DFT-PBEsol run on monoclinic Hf1 Pb1 Sn1 (C2/m, monoclinic), 2/2 SL finished: enthalpy of formation = -0.12 eV/atom